With GGA-PBEsol, we obtain for Si substituting for Ge (site 5 of 9) in SnGe9 (Cm) (1 in 27) a DOS near EF (about ±0.4 eV) of 0.063 states/eV per atom.

Calculations on tetragonal lithium indium ditelluride (No. 123) with r²SCAN+D3(BJ)+SOC (remark: doubtful) yield a DOS near EF (about ±0.4 eV) of 0.391 states/eV per atom.

Calculations on V_Ti^0 in titanium mononitride (supercell of 32 atoms) with GGA-PBE yield a DOS near EF (about ±0.4 eV) of 0.429 states/eV per atom.

Calculations on Mo_Ti in tetragonal ZrTi2N3 (No. 139) (1 of 10 replaced) with r²SCAN+SOC yield a DOS near EF (about ±0.4 eV) of 0.380 states/eV per atom.

Calculations on monoclinic MgSc (No. 12) with GGA-PBEsol yield a DOS near EF (about ±0.4 eV) of 1.290 states/eV per atom and an enthalpy of mixing ΔH_mix with respect to pure P63/mmc scandium and P63/mmc magnesium of 13.60 meV per atom.

With GGA-PBE, we obtain for O_i^0 in 2H-niobium(IV) selenide (supercell of 24 atoms) a DOS near EF (about ±0.4 eV) of 0.519 states/eV per atom.

Calculations on V_Au^0 in tetragonal Ca2AuAgSb4 (No. 115) (supercell of 32 atoms) with PW91 yield a DOS near EF (about ±0.4 eV) of 0.502 states/eV per atom.

With PBE+rVV10L, we obtain for v_Si^0 (site 2 of 2) in trigonal VWSi2C4 (No. 156) (supercell of 32 atoms) a DOS near EF (about ±0.4 eV) of 0.334 states/eV per atom.

Calculations on C_i^0 in Zr2CSn MAX phase (supercell of 32 atoms) with GGA-PBEsol yield a DOS near EF (about ±0.4 eV) of 0.364 states/eV per atom.

Calculations on Br_Se in a sheet of TiSSe (8.33% Br doping) with GGA-PBEsol yield a DOS near EF (about ±0.4 eV) of 0.288 states/eV per atom.

Calculations on V_Si^0 (next to 3 Mo, 5 Si and 2 W) in monoclinic W2MoSi6 (No. 12) (supercell of 27 atoms) with r²SCAN yield a DOS near EF (about ±0.4 eV) of 0.337 states/eV per atom.

With GGA-PBEsol, we obtain for V_Au^0 in fluorite-type AuGa2 (supercell of 24 atoms) (remark: doubtful) a DOS near EF (about ±0.4 eV) of 0.342 states/eV per atom.

Calculations on V_Br^0 (site 3 of 3) in monoclinic SbOBr3 (No. 12) (supercell of 30 atoms) with rVV10 (remark: doubtful: the average over energy may be far from the value at the Fermi level itself, and can even change the other way) yield a DOS near EF (about ±0.4 eV) of 0.364 states/eV per atom.

With GGA-PBEsol, we obtain for Ba_Sr in tetragonal Sr2TiTaO6 (No. 123) (1 of 8 replaced) a DOS near EF (about ±0.4 eV) of 0.200 states/eV per atom.

With r²SCAN, we obtain for cubic TaTi3 (No. 225) a DOS near EF (about ±0.4 eV) of 1.537 states/eV per atom, a spin polarisation in the vicinity of the Fermi level of 13.72 % and a maximum atom-resolved spin moment of 0.987 Bohr magnetons.

Calculations on Hf_Al^0 (site 2 of 4) in rhombohedral Al4HfZrC5 (No. 160) (supercell of 33 atoms) with GGA-PBE yield a DOS near EF (about ±0.4 eV) of 0.114 states/eV per atom.